DFT results

compound & symmetry & case & functional & density of states within about 0.4 eV of the Fermi level [states/eV per atom] \\
\hline
C14 TaCo2 & - & - & DFT (LDA) & 1.428 \\
ZrTi7N4 & Amm2 & - & DFT (LDA) & 0.539 \\
Bi4S3 & R-3m & - & DFT (LDA) & 0.158 \\
Hf9Ni11 & I4/m & - & DFT (r2SCAN) & 0.610 \\
Hf4Ag3PdCu4 & #42 & - & DFT (r2SCAN) & 0.430 \\
VSiC2 & #156 & -0.5% [11-20] uniaxial strain & hybrid DFT (HSE06) & 0.213 \\
MgZnLa2In2 & #67 & - & SCAN+rVV10 & 0.874 \\
NbVTi4Si2C8 & #6 & - & DFT (r2SCAN) & 0.325 \\
Ge7Si6C3 & #160 & P = 6 GPa & GFN1-xTB (tight binding) & 0.124 \\
La2SbSe & #227 & (001) in-plane biaxial strain of +2.4% & r²SCAN+rVV10 & 0.472 \\
TaTi2Si3C6 & P3m1 & - & r²SCAN+rVV10 & 0.239 \\
In5GaAl2N4As4 & #6 & in the In5GaAl2N4P4 lattice & DFT (LDA) & 0.089 \\